Simulation summary

Crystal & Space group & Case & Functional & Remark & ²⁹Si a_iso [MHz] & ²⁹Si anisotropic hyperfine parameter b (with A∥ = a + 2b) [MHz] \\
\hline
4H-carborundum & P63mc & Cl_{C}–Al_{Si} pair, 4H polytype, charge +1, spin 1/2, on the hexagonal site of C and the hexagonal site of Si, about Cs symmetry, nucleus: Si with 4 C at 1.89 to 1.91 Å and 1 Si at 2.64 Å, 2.64 Å from the atom with the most spin & HSE & rough, as it's sensitive to the k-mesh; the isotropic part lacks core polarization & -0.10 & -1.36 \\
diamond cubic elemental silicon & - & Cr_{i}–Zn_{Si} pair, charge +1, spin 3/2, about C3v symmetry, nucleus: Si with 4 Si at 2.34 to 2.35 Å, 4.9 Å from the atom with the most spin, mean of 3 alike & HSE & may be spin-contaminated; the isotropic part lacks core polarization & -5.73 & 0.14 \\